{"compound": "Si2CN4", "space_group": "Aea2", "system": "W on Si's site", "method": "r2SCAN with HSE06 band edges", "remark": "spin-orbit coupling matters here, and is left out; less sure for a partly filled d or f shell; the carriers may be the host's own; a charge may not be stable; the host's gap may be too narrow", "(0/-) acceptor level above the valence band [eV]": 4.33, "(0/-) acceptor level below the conduction band [eV]": 1.45, "(-/2-) double acceptor level above the valence band [eV]": 4.34, "(-/2-) double acceptor level below the conduction band [eV]": 1.43}
{"compound": "orthorhombic MgZnO₂", "space_group": "Pmc2₁", "system": "Ir substitutional on Mg (IrMg), an ordered alloy", "method": "r2SCAN with HSE06 band edges", "remark": "spin-orbit coupling matters here, and is left out; less sure for a partly filled d or f shell; an unsure finite-size correction; the host's gap may be too narrow", "(3+/2+) triple donor level above the valence band [eV]": 1.06, "(3+/2+) triple donor level below the conduction band [eV]": 2.80}
{"compound": "normal spinel MgAl₂O₄", "system": "Ru substitutional on Mg (RuMg)", "method": "r2SCAN with HSE06 band edges", "remark": "less sure for a partly filled d or f shell; a charge may not be stable; the host's gap may be too narrow", "(-/2-) double acceptor level above the valence band [eV]": 7.15, "(-/2-) double acceptor level below the conduction band [eV]": 0.04}
{"compound": "extra Ta atom in FSG dielectric (SiOF) (7% F)", "system": "mean over cells' lowest sites", "method": "DD-PBE0 on r2SCAN geometries", "remark": "not checked against measurements; the glass is a bond-switching model", "(2+/+) double donor level above the valence band [eV]": 4.88, "(+/0) donor level above the valence band [eV]": 5.76}
{"compound": "additional nickel atom in the amorphous GeO₂ matrix", "system": "mean over cells' lowest sites", "method": "r2SCAN+rVV10 on r2SCAN geometries", "remark": "not checked against measurements; a learned potential made the glass; charge or spin leaves the guest in some cells; an electronic state is unsure; inside a band", "(3+/2+) triple donor level above the valence band [eV]": -0.75}
{"compound": "GaAs", "system": "Ga on the As site (GaAs), net spin 3 μB at charge +1 and 2 μB at charge 0", "method": "HISS", "remark": "the spin is unsure; this method missed its lab check", "(+/0) donor level above the valence band [eV]": 0.24, "(+/0) donor level below the conduction band [eV]": 1.48}
{"compound": "zircon-type ZrSiO₄", "system": "Cu substitutional on Si (CuSi)", "method": "r2SCAN with HSE06 band edges", "remark": "less sure for a partly filled d or f shell; the host's gap may be too narrow; this method missed its lab check", "(+/0) donor level above the valence band [eV]": 0.80, "(+/0) donor level below the conduction band [eV]": 5.65, "(0/-) acceptor level above the valence band [eV]": 1.67, "(0/-) acceptor level below the conduction band [eV]": 4.78, "(-/2-) double acceptor level above the valence band [eV]": 3.03, "(-/2-) double acceptor level below the conduction band [eV]": 3.42}
{"compound": "CdTe", "system": "H substitutional on Te (HTe)", "method": "DD-RSH-CAM", "remark": "spin-orbit coupling matters here, and is left out; this method missed its lab check", "(+/-) transition level above the valence band [eV]": 1.54, "(+/-) transition level below the conduction band [eV]": 0.42}